Computed values

W₂Ta₂Sc₃RbO₁₆ in C2/c, (100) surface | DFT (r2SCAN) | electron affinity χ from a semilocal functional -0.56 eV | semilocal ionization energy 3.30 eV
Ti4GeSi7 in I212121, (112) surface | DFT (r2SCAN) | surface energy 1.8 J m-2
Cd₂HgPt in Fm3̄m, (100) surface | r2SCAN+rVV10 | surface energy 0.7 J m-2
Y₄CaO₄TeF₄ in P4/mmm | G0W0 from r2SCAN (with r2SCAN's spin-orbit coupling added) | calculated lowest direct G₀W₀ quasiparticle gap including SOC 3.72 eV | calculated G₀W₀+SOC gap difference E_g(direct) − E_g(fundamental) 1.23 eV
Sc2AuN in Cmcm, no spin | DFT (r2SCAN) | enthalpy of formation -1.4 eV/atom
NbTaLi₂O₆ in R3 | DFT (r2SCAN) | bulk modulus B_0 125 GPa
SnGeSeS in Pmc2₁ | optB86b-vdW | ρ_calc 5.28 g cm⁻³ | decomposition energy (negative if stable) 3 meV per atom
SnTiO₃ in R3m | DFT (r2SCAN) | net magnetization 0.0 Bohr magnetons per atom
ScCu₂YTe₄ in P2/m | HSEsol | net magnetization 0.0 Bohr magnetons per atom
TiTaC2 in R-3m | DFT (r2SCAN) | ρ_calc 9.83 g cm⁻³ | decomposition energy (negative if stable) 10 meV per atom | DOS(E_F) 0.28 per eV per atom
SmLiS₂ in C2/m | DFT (r2SCAN) | electronic dielectric permittivity ε_el (r2SCAN meta-GGA) 5.75
ThGaAcN₂ in P2₁/m | DFT (r2SCAN) | modulus of rigidity (G) 52 GPa | Young's modulus 133 GPa
Y2VO4(PO4) in I-4m2 | G0W0 from r2SCAN | smallest vertical quasi-particle gap at the G₀W₀ level with an r²SCAN reference 5.87 eV | energy difference between the lowest direct and fundamental quasiparticle gaps (G₀W₀, r²SCAN starting point) 0.00 eV
WTi₂₂O₄₈ in P2/m | r2SCAN+U | modulus of rigidity (G) 113 GPa | Young's modulus 289 GPa
TiBaSiO₅ in P2₁/c | hybrid DFT (HSE06) | enthalpy of formation -3.1 eV/atom
TlIn2F7 in C2/m | derived from HSE06, and from the study of self-trapping (r2SCAN+rVV10, with the carrier's self-interaction removed), with any spin-orbit correction | calculated bandgap with any SOC correction, minus the depth of the hole polaron level 2.29 eV